DFT results

| crystal | case | functional | remark | result |
|---|---|---|---|---|
| self-trapped holes (a peroxide at charge +2) in amorphous InGaZnO4 (cooled at 3 K/ps) | on atoms within a few Å of an O site at the top of the valence band, originally bonded to Ga at 1.82 Å, Zn at 1.98 Å, Zn at 2.02 Å, Zn at 2.11 Å | DFT-r2SCAN | a learned potential made the glass; not checked against measurements, and a related check on crystals missed; a single hole may be bound too weakly; one site in one model; the holes would rather be in the valence band | transition level below conduction band (+1/0) 1.47 eV; transition level above valence band (+1/0) -0.03 eV |
| an O vacancy holding one H in amorphous In-Ga-Zn oxide (In:Ga:Zn = 4:1:1) | mean over sites | DFT-r2SCAN | a learned potential made the glass; not checked against measurements; the RPA puts such levels lower in energy; leaves out sites that trap nothing, so probably too deep for the whole film; some of its traps are shallow in r2SCAN, and may ionise in a larger cell | transition level below conduction band (+1/-1) -1.15 eV; transition level below conduction band (+1/-1, after any downhill hop at each charge) -1.20 eV |